r2SCAN-D4//ωB97X-D3(BJ) predicts that the metathesis reaction WHCl$_{5}$ + BH$_{3}$ → WH$_{2}$Cl$_{4}$ + BH$_{2}$Cl in the gas phase (remark: not checked against measurements) has a reaction enthalpy at 298 K of -59.5 kJ/mol.
PBE0-D3(BJ)//ωB97X-D3(BJ) predicts that the gas-phase protolysis SiH(N(CH3)2)3 + HBr → SiHBr(N(CH3)2)2 + HN(CH3)2 has a reaction enthalpy at 298 K of -41.6 kJ/mol.
r2SCAN-D4//ωB97X-D3(BJ) predicts that the metathesis reaction TiHCl$_{3}$ + SiH$_{4}$ → TiH$_{2}$Cl$_{2}$ + SiH$_{3}$Cl in the gas phase (remark: not checked against measurements) has a reaction enthalpy at 298 K of 121.5 kJ/mol.
PW6B95-D3(BJ)//ωB97X-D3(BJ) gives the gas-phase abstraction Cu(iPr-amd) + O → Cu(CH3CH(CH3)NC(CH3)NC(CH3)CH3) + OH (iPr-amd: N,N'-diisopropylacetamidinate) (remark: the same calculation in ωB97M-V missed its lab check on transition metals' reaction enthalpies) a reaction enthalpy at 298 K of -100.2 kJ/mol.
PBE0-D3(BJ)//ωB97X-D3(BJ) gives the homogeneous gas-phase protolytic reaction between Ta(CH$_{3}$O)(CH$_{3}$)$_{2}$Cl$_{2}$ and CH$_{3}$OH producing Ta(CH$_{3}$O)$_{2}$(CH$_{3}$)Cl$_{2}$ and CH$_{4}$ (remark: the same calculation in ωB97M-V missed its lab check on transition metals' reaction enthalpies) a reaction enthalpy at 298 K of -163.9 kJ/mol.
r2SCAN-D4//ωB97X-D3(BJ) gives the metathesis reaction SiHBr$_{3}$ + BH$_{3}$ → SiH$_{2}$Br$_{2}$ + BH$_{2}$Br in the gas phase (remark: not checked against measurements) a reaction enthalpy at 298 K of -6.1 kJ/mol.
CCSD(T)//ωB97X-D3(BJ) predicts that the metathesis reaction GeCl$_{3}$CH$_{2}$CH$_{3}$ + Zn(C$_{2}$H$_{5}$)$_{2}$ → GeCl$_{2}$(CH$_{2}$CH$_{3}$)$_{2}$ + Zn(C$_{2}$H$_{5}$)Cl in the gas phase (remark: not checked against measurements) has a reaction enthalpy at 298 K of -102.8 kJ/mol.
PW6B95-D3(BJ)//ωB97X-D3(BJ) predicts that the gas-phase protolysis Si(CH3)2(OH)2 + H2O → Si(CH3)(OH)3 + CH4 has a reaction enthalpy at 298 K of -117.1 kJ/mol.
ωB97M-V//ωB97X-D3(BJ) gives the gas-phase ligand exchange TaH3Cp2 + Zn(C2H5)2 → TaH2(C2H5)Cp2 + ZnH(C2H5) (remark: not checked against measurements) a reaction enthalpy at 298 K of 38.9 kJ/mol, a Gibbs energy of reaction at 100 °C and 1 bar of 45.9 kJ/mol, a Gibbs energy of reaction at 200 °C and 1 bar of 46.9 kJ/mol, a Gibbs energy of reaction at 300 °C and 1 bar of 47.6 kJ/mol and a Gibbs energy of reaction at 400 °C and 1 bar of 48.3 kJ/mol.
PW6B95-D3(BJ)//ωB97X-D3(BJ) gives the gas-phase ligand exchange VOCl3 + Al(N(CH3)2)3 → VO(N(CH3)2)Cl2 + Al(N(CH3)2)2Cl (remark: not checked against measurements) a reaction enthalpy at 298 K of -100.0 kJ/mol.
CCSD(T)//ωB97X-D3(BJ) predicts that the homogeneous gas-phase protolytic reaction between Zr(CH$_{3}$O)$_{3}$Cl and CH$_{3}$OH producing Zr(CH$_{3}$O)$_{4}$ and HCl (remark: the same calculation in ωB97M-V missed its lab check on transition metals' reaction enthalpies) has a reaction enthalpy at 298 K of 34.3 kJ/mol.
CCSD(T)//ωB97X-D3(BJ) predicts that gas-phase H$_{2}$S activation by Ni(CO)$_{3}$ through oxidative addition to yield NiH(SH)(CO)$_{3}$ (remark: the same calculation in ωB97M-V missed its lab check on transition metals' reaction enthalpies; a large T1 diagnostic; a species has a lower, rearranged form) has a reaction enthalpy at 298 K of 29.8 kJ/mol.